First-principles data

crystal; symmetry; system; method; remark; result
gaseous ScH2(NH2)⁻; -; doublet, anion of: amidodihydridoscandium; ωB97X-D3(BJ); -; "Hirshfeld charge on the Sc atom -0.05 e; Hirshfeld charge on each lone H on the central Sc -0.30 e; Hirshfeld charge on the amido ligand -0.35 e; Hirshfeld spin population on the Sc atom 0.96; Hirshfeld spin population on each lone H on the central Sc 0.01; Hirshfeld spin population on the amido ligand 0.02"
gas-phase reaction Si(OiPr)4 → Si(OiPr)3 + OiPr; -; -; a collision-limit estimate on r²SCAN-D4//PBE0-D3(BJ); not checked against measurements; "log10 of an upper bound on the high-pressure rate constant in s⁻¹ (200 °C) -33.5; log10 of an upper bound on the high-pressure rate constant in s⁻¹ (300 °C) -23.9; log10 of an upper bound on the high-pressure rate constant in s⁻¹ (400 °C) -17.1"
W-terminated WC-type WC(0001) / fcc Ir(111) junction; -; layers listed bottom to top, 12:13 commensurate supercell, up to 1.5% strain, close-packed directions misaligned by 16° between successive crystals; PBEsol with spin–orbit coupling + Landauer transport; "the same calculation in r2SCAN missed its lab check on sharp joins of pure metals; an idealized interface"; "specific resistance 5.28 fΩ m²; mean electron reflection probability (incident from the lower WC) 46.2 %; mean electron reflection probability (incident from the upper Ir) 92.5 %; Landauer conductance per area 0.1313 ×10¹⁵ S/m²"
V_N near the Si2N2O/Si(001) interface; -; 1.4 Å into the amorphous Si2N2O from interface 1, total charge +2, reaction: H in the N vacancy → the vacancy + H on a nearby anion; r²SCAN; "one path at one site in one model; not checked against measurements"; forward barrier 1.46 eV
amorphous In-Ga-Zn oxide (In:Ga:Zn = 2:1:1); -; "O atom (bonded to 1 In, 1 Ga and 1 Zn; 3.86 Å from the defect) at an O vacancy (charge 0; the missing O was bonded to 4 In; nearest metals In at 1.9 Å, In at 2.2 Å, In at 2.6 Å, In at 2.7 Å and Zn at 3.2 Å)"; r²SCAN; "such values missed their lab check; a learned potential made the glass"; "quadrupole coupling C_Q of ¹⁷O 3.91 MHz; field-gradient asymmetry η 0.71"
Si–Si bond cleavage by water in the Si cluster model Si(OH)3-SiH3 in the aqueous phase; -; extra explicit H2O: 6, medium: pure water, mechanism: associative; LC-ωPBE-D3(BJ)/SMD//B3LYP-D4; this method missed its lab check; "Gibbs energy of the reactant complex relative to the separated reactants (25 °C) 10.8 kJ/mol; Gibbs energy of the intermediate relative to the separated reactants (adduct, 25 °C) 78.8 kJ/mol; Gibbs energy of the second transition state relative to the separated reactants (Si-Si breaks and H transfer, 25 °C) 100.8 kJ/mol; Gibbs energy of the product complex relative to the separated reactants (25 °C) -92.8 kJ/mol"
β-Si3N4(0001) with 6.0 NH2 and 6.0 NH per nm²; -; "reaction N-SiH2I* + N → N-SiHI* + NH (hydrogen abstraction by a radical; following N-H* + SiH2I2 → N-SiH2I* + HI; the grafted Si is bonded to one NH of the surface), 1.50 nm² cell"; HSE06-D3(BJ)//r²SCAN+rVV10; not checked against measurements; "reaction energy (from the separated reactants to the separated products) 0.15 eV; reaction energy (from the separated reactants to the adsorbed products, before desorption) -0.03 eV; desorption energy of the gaseous product 0.18 eV"
clean copper (111) surface; -; "reaction AcOH → OAc* + H* (by O-H scission; AcOH = acetic acid), 10 Pa gas pressure, 0.88 nm² cell"; transition-state theory on optB88-vdW//r²SCAN+rVV10; "r2SCAN+rVV10 missed its lab check on sticking probabilities; assumes that the H is carried off"; "log10 of the net rate per site in s⁻¹, ignoring competing reactions (150 °C) 0.3; log10 of the net rate per site in s⁻¹, ignoring competing reactions (250 °C) 0.4; log10 of the net rate per site in s⁻¹, ignoring competing reactions (350 °C) 0.6; log10 of the net rate per site in s⁻¹, ignoring competing reactions (450 °C) 0.7"
the reaction cyclo[C(C(C)(CH3))CCC(C)CHCH]* → CH3C(C)C(CC)CHCHCC* on Ru(0001); -; -; optB88-vdW//rev-vdW-DF2; not checked against measurements; reaction energy (each species adsorbed separately) 0.06 eV
MoO2(a) → MoO(a) + O(a) on the Mo(321) facet; -; -; optB88-vdW//rev-vdW-DF2; the same calculation in rev-vdW-DF2 missed its lab check; activation barrier from the adsorbed reactant 0.91 eV
B in place of one Si atom 5.4 Å below the Sc-terminated ScSi(010) surface; -; axes c < a < b; BEEF-vdW on rescaled rev-vdW-DF2 geometries; "the same calculation in rev-vdW-DF2 missed its lab check on pure metals; run without spin, though it may be magnetic"; substitution energy (B taken from gaseous BH3 minus 3/2 H2, Si returned to solid Si) 0.06 eV
o-HfO2; Pca2_1; boron hopping between interstitial positions, path: the lowest for long-range travel along one line, charge +3; HSE; "a rival form or path lies close; not checked against measurements"; "lowest principal value of the saddle's elastic dipole less the ground state's orientation average (positive if it expands the crystal) -9.6 eV; middle principal value of the saddle's elastic dipole less the ground state's orientation average (positive if it expands the crystal) 0.6 eV; highest principal value of the saddle's elastic dipole less the ground state's orientation average (positive if it expands the crystal) 5.2 eV"
H loss from Ta(NH)Br4* to give TaNBr4* and H* on the N-terminated (10-11) facet of epsilon-TaN; -; -; RPBE//rev-vdW-DF2; -; activation barrier from the adsorbed reactant 0.95 eV
cyclic CH2CH2CH2CH2CH2CH2 adsorbed on Si-terminated Mo5Si3(110); -; -; detailed balance with unit sticking on optB88-vdW//rev-vdW-DF2; the same calculation in rev-vdW-DF2 missed its lab check on binding energies; "log10 of the desorption rate constant in s⁻¹ (200 °C) 9.2; log10 of the desorption rate constant in s⁻¹ (300 °C) 10.2; log10 of the desorption rate constant in s⁻¹ (400 °C) 10.8"
amorphous oxide with a metal composition of In:Ga:Zn = 2:1:2; -; "O atom (bonded to 3 In and 1 Ga; 2.62 Å from the defect) at interstitial H (charge -1; as H on metal; nearest metals In at 1.9 Å, In at 2.0 Å, Zn at 3.1 Å, Zn at 3.2 Å and In at 3.3 Å)"; LAK on r²SCAN geometries; "such values missed their lab check; a learned potential made the glass; the structure isn't a minimum in HSE06; usually not the lowest form at this charge"; quadrupole coupling C_Q of ¹⁷O 1.57 MHz
gas-phase dissociation SiF2(NEtMe) → SiF(NEtMe) + F; -; -; B2GP-PLYP-D3(BJ)//ωB97X-D3(BJ); not checked against measurements; bond dissociation energy at 0 K 4.48 eV